Simulation summary

crystal	space group	system	theory	SOC-corrected Abbe value
Cs2BiReO6	R3m	gap: HSE06, wavelength: 589, thickness: 500	an independent-particle absorption spectrum with spin-orbit coupling (PBE, with HSE06's shift)	21.8